Calculated properties

Task: estimate the DFT (r2SCAN) result for hexagonal ZrMoN2 (P6_3/mmc).
Answer: enthalpy of formation -0.94 eV per atom

Task: estimate the r²SCAN+U+rVV10 result for pseudobrookite Fe2TiO5.
Answer: enthalpy of formation -2.27 eV per atom
In experiments on it, the formation enthalpy is -1753.5 kJ/mol (pseudobrookite, 298 K).